First-principles data

According to HSE06-D3(BJ)//r²SCAN+rVV10, the reaction Hf(OiPr)* + 3 Cl* → Hf vacancy + HfCl3(OiPr)(g) at a top Hf atom (originally bonded to 4 O and 3 Cl) on chlorinated (-111)-oriented slab of monoclinic HfO2 with 9.2 × 10¹⁴ chlorine atoms per cm² (1.31 nm² supercell) (remark: not checked against measurements; a state may be metastable; includes the strain of a crowded layer; may include a rearrangement of the surface) has a ΔE_des of the etch product of 2.14 eV.
According to ωB97M-V//r²SCAN+rVV10, the reaction Al* + 3 F* → Al vacancy + AlF3(g) at a top Al atom (originally bonded to 2 O and 2 F) on amorphous Al2O3 film surface carrying 7.2 fluorine atoms per nm² (1.11 nm² supercell) (remark: not checked against measurements; one patch of a glass that a learned potential made; the surface is metastable, as it has a lower form) has a ΔE_des of the etch product of 3.16 eV.